Calculated properties

transition-state theory on HSE06-D3(BJ)//r²SCAN+rVV10 with a CCSD(T) cluster correction predicts that the etch step (*CH2)Si(CH3)3 + H2O(g) → *CH3 + Si(CH3)3(OH)(g) (H2O breaking the last Si-C back bond) on α-cristobalite SiO2(101) at a single-silanol coverage of 4.9 groups/nm² (simulation cell of 1.63 nm²) (remark: r2SCAN+rVV10 missed its lab check on barriers) has a decadic logarithm of the barrier-crossing frequency per vacant site in s⁻¹ from the gas at 1 Torr and 25 °C of -28.2, a decadic logarithm of the barrier-crossing frequency per vacant site in s⁻¹ from the gas at 1 Torr and 250 °C of -15.8, a decadic logarithm of the barrier-crossing frequency per vacant site in s⁻¹ from the gas at 1 Torr and 600 °C of -9.1, a base-10 logarithm of the first-order rate constant in s⁻¹ for reaction of the adsorbed reactant at 25 °C of -26.7, a base-10 logarithm of the first-order rate constant in s⁻¹ for reaction of the adsorbed reactant at 250 °C of -10.3 and a base-10 logarithm of the first-order rate constant in s⁻¹ for reaction of the adsorbed reactant at 600 °C of -1.7.